Simulation summary

monoclinic Li3Fe2As3O8 (space group Pm, No. 6) by r²SCAN+U -> theoretical minimum direct energy gap 2.94 eV